{"compound": "AlGa₃LuTi₂", "space_group": "Fmm2", "method": "HSE06 hybrid DFT", "D(E) averaged from about 0.4 eV below to about 0.4 eV above E_F [states/eV per atom]": 0.545, "maximum zone-centre vibrational frequency of the computational cell [cm^-1]": 355.4, "E_mix (ref. LuTi₂Ga₄ and LuTi₂Al₄, both I4/mmm) [meV/atom]": -2.677}
{"compound": "BiGa₄Sb₃", "space_group": "P-43m", "method": "mBEEF", "D(E) averaged from about 0.4 eV below to about 0.4 eV above E_F [states/eV per atom]": 0.046, "E_mix (ref. GaSb and GaBi, both F-43m) [meV/atom]": -4.408}
{"compound": "S₄Se₄Sn₂TaZr", "space_group": "C2/m", "method": "r2SCAN+rVV10", "D(E) averaged from about 0.4 eV below to about 0.4 eV above E_F [states/eV per atom]": 0.230, "E_mix (ref. ZrSnS₂Se₂ and TaSnS₂Se₂, both P-3m1) [meV/atom]": 0.820}
{"compound": "CdSe (cadmium selenide)", "space_group": "P3₂21", "system": "on the lattice of HgSe", "method": "rVV10", "D(E) averaged from about 0.4 eV below to about 0.4 eV above E_F [states/eV per atom]": 0.123, "maximum zone-centre vibrational frequency of the computational cell [cm^-1]": 179.0}
{"compound": "Al₃C₂NTi₆", "space_group": "Cm", "system": "+2.4% biaxial strain in the (010) plane, other dimensions held", "method": "r2SCAN meta-GGA", "D(E) averaged from about 0.4 eV below to about 0.4 eV above E_F [states/eV per atom]": 0.441, "ΔE vs. the undeformed cell [meV/atom]": 17.35, "avg. in-plane stress (+ = tension) [GPa]": 8.014}
{"compound": "FeCo5", "space_group": "P-62m", "method": "HISS", "remark": "doubtful: the cell isn't fully relaxed", "D(E) averaged from about 0.4 eV below to about 0.4 eV above E_F [states/eV per atom]": 0.198, "spin polarization P close to the Fermi level [%]": 11.07, "maximum spin magnetic moment on a single atom [Bohr magnetons]": 3.340, "mixing enthalpy (reference states: Co and Fe, both in space group P63/mmc) [meV/atom]": -556.7}
{"compound": "Ba₆Ca₂SrZn₃", "space_group": "Cmm2", "system": "+1.5% biaxial strain in the (001) plane", "method": "r2SCAN+rVV10", "D(E) averaged from about 0.4 eV below to about 0.4 eV above E_F [states/eV per atom]": 1.125, "avg. in-plane stress (+ = tension) [GPa]": 0.448}
{"compound": "Pt₄Ru₂Sc₅Zr", "space_group": "I4/mmm", "method": "r2SCAN meta-GGA", "D(E) averaged from about 0.4 eV below to about 0.4 eV above E_F [states/eV per atom]": 0.510, "maximum zone-centre vibrational frequency of the computational cell [cm^-1]": 322.3, "E_mix (ref. Sc₃RuPt₂ and Zr₃RuPt₂, both P4/mmm) [meV/atom]": 19.47}
{"compound": "ScCoIr2B2", "space_group": "Cccm", "method": "HSE03", "D(E) averaged from about 0.4 eV below to about 0.4 eV above E_F [states/eV per atom]": 0.279}
{"compound": "Sc2Zr2Si3GeAs4", "space_group": "Fmm2", "method": "HSE12s", "D(E) averaged from about 0.4 eV below to about 0.4 eV above E_F [states/eV per atom]": 0.416}
{"compound": "rock-salt ScS", "space_group": "Fm-3m", "method": "DFT (PBEsol)", "D(E) averaged from about 0.4 eV below to about 0.4 eV above E_F [states/eV per atom]": 0.500}
{"compound": "FeIn₂Mn", "space_group": "P4/mmm", "method": "HISS", "remark": "doubtful: it relaxed to a cell whose proportions differ from the given one's by over 8%", "D(E) averaged from about 0.4 eV below to about 0.4 eV above E_F [states/eV per atom]": 0.281, "spin polarization P close to the Fermi level [%]": -3.72, "maximum zone-centre vibrational frequency of the computational cell [cm^-1]": 213.1, "maximum spin magnetic moment on a single atom [Bohr magnetons]": 4.412}